r2SCAN with HSE06's shift run on glassy aluminum zinc boron barium oxide (Zn/(Al+Zn+B+Ba) = 0.12, B/(Al+Zn+B+Ba) = 0.11, Ba/(Al+Zn+B+Ba) = 0.05) (remark: a learned potential made the glass) finished: computed Tauc gap = 4.97 eV, refractive index at 633 nm = 1.695
r2SCAN with HSE06's shift run on glassy HfAlON (21.8 at.% Hf, 16.4 at.% Al, 48.8 at.% O and 13 at.% N) (remark: a learned potential made the glass) finished: computed Tauc gap = 4.20 eV, refractive index at 633 nm = 2.092
r2SCAN with HSE06's shift run on glassy AlLaON (23.5 at.% Al, 19.2 at.% La, 44.2 at.% O and 13.2 at.% N) (remark: a learned potential made the glass) finished: computed Tauc gap = 3.91 eV, refractive index at 633 nm = 2.023
r2SCAN with HSE06's shift run on glassy Hf-Ti-O (cation ratio Hf:Ti = 93:7) (remark: a learned potential made the glass) finished: computed Tauc gap = 4.57 eV, refractive index at 633 nm = 2.109
r2SCAN with HSE06's shift run on glassy hafnium lutetium zirconium oxide (Lu/(Hf+Lu+Zr) = 0.24, Zr/(Hf+Lu+Zr) = 0.07) (remark: a learned potential made the glass) finished: computed Tauc gap = 5.38 eV, refractive index at 633 nm = 2.079
r2SCAN with HSE06's shift run on amorphous Ta44Hf32Y24 oxide (remark: a learned potential made the glass) finished: computed Tauc gap = 4.95 eV, refractive index at 633 nm = 2.083
r2SCAN with HSE06's shift run on amorphous Si50Al33Y17 oxide (remark: a learned potential made the glass) finished: computed Tauc gap = 6.45 eV, refractive index at 633 nm = 1.618
r2SCAN with HSE06's shift run on glassy SiLaZrON (19.8 at.% Si, 11.7 at.% La, 7.4 at.% Zr, 39.8 at.% O and 21.4 at.% N) (remark: a learned potential made the glass) finished: computed Tauc gap = 4.02 eV, refractive index at 633 nm = 2.037